Simulation summary

Calculations on interstitial H in FeSi-type ruthenium monosilicide with DFT-HSE06 yield a distance from the H atom to its nearest neighbour, Ru (charge +1) of 1.80 Å and a distance from the H atom to its nearest neighbour, Ru (charge 0) of 1.80 Å.
Calculations on interstitial N in ordered Hf0.5Zr0.5O2 (Pc) (polar orthorhombic phase, Hf and Zr in alternate (001) planes, charge +2, spin 1/2, about C1 symmetry, nucleus: O with 1 N at 1.37 Å, 2 Hf at 2.25 to 2.27 Å and 1 Zr at 2.54 Å, 1.37 Å from the atom with the most spin) with r2SCAN on HSE06 geometries yield a quadrupole coupling eQVzz/h of ¹⁷O of -12.3 MHz and a net spin on the atom (in its Voronoi cell) of 0.107 electrons.
Calculations on interstitial Fe in zincite (zinc oxide) with DFT-HSE06 (remark: a lower state may be missing; less sure for a partly filled d or f shell; the host's gap may be too narrow; this method missed its lab check) yield a transition level above valence band (+3/+2) of 0.87 eV and a transition level below conduction band (+3/+2) of 1.68 eV.
With optB88-vdW//r2SCAN+rVV10, we obtain for the reaction C2H5O* + H2 → EtOH + H* at a full inhibitor layer of ethanol (bound by EtOH + OH* → C2H5O* + H2O; 3.4 per nm²) on amorphous SiO2 surface with an OH density of 4.1 nm⁻² (1.45 nm² cell) (remark: r2SCAN+rVV10 missed its lab check on layers' densities and losses; one patch of a glass that a learned potential made; the saddle covers only part of the step; the slab has a lower form) an activation barrier (from the adsorbed state) of 2.31 eV and a transition-state energy (relative to the separated reactants) of 2.14 eV.